First-principles data

Within DFT (r2SCAN), the neutral V$_{\mathrm{Ti}}$ defect in Ti$_{3}$Bi (Pm$\bar{3}$n, no. 223) (supercell size: 32 atoms) is found to have a N(E) within ~0.4 eV of E$_{F}$ of 1.344 states/eV per atom.

Within HSEsol, Au substituting for Ag in KAgSe (P4/nmm) (1 in 8) (remark: doubtful) is found to have a computed largest eigenvalue gap in the neighborhood of the Fermi level of 1.544 eV and a computed gap between the highest occupied and lowest unoccupied levels of 1.544 eV.